Calculated properties

r²SCAN+U predicts that triclinic MnAlO₅B in P1̄, no. 2 has a theoretical density of 4.26 g/cm3 and an energy relative to competing phases of 9 meV/atom. r²SCAN+rVV10 predicts that BiCu4O3 in P2/c (no spin) has a theoretical density of 8.10 g/cm3 and a cohesive energy E_c of 4.09 eV per atom.